crystal & space group & method & result \\
\hline
InSbO$_{4}$ & Cmmm, no. 65 & DFT-r2SCAN & In a-axis RMS displacement at 298 K 0.064 Å; root-mean-square displacement of indium atoms along b at 298 K 0.070 Å; √⟨u_c²⟩ of In at 298 K 0.052 Å; Sb a-axis RMS displacement at 298 K 0.050 Å; root-mean-square displacement of antimony atoms along b at 298 K 0.064 Å; √⟨u_c²⟩ of Sb at 298 K 0.048 Å \\
TlErSe$_{2}$ & R$\bar{3}$m, no. 166 & r2SCAN+rVV10 & Tl RMS displacement per axis at 298 K 0.148 Å; Er RMS displacement per axis at 298 K 0.093 Å; Se RMS displacement per axis at 298 K 0.096 Å \\